Simulation summary

With DFT (r2SCAN), we obtain for H diffusion in fcc Rh (bulk) (remark: this method missed its lab check) a relative stability of substitutional H (energy above the lowest-energy H state there) of 1.33 eV and an energy of H in the interstitial position above its ground-state configuration there of 0.00 eV.